DFT results

monoclinic SnVHf10Sb4 (space group C2), Bi atom occupying a Sb lattice site (Bi_Sb), site fraction 1/8
functional: DFT (PBEsol)
energy of substitution: 0.94 eV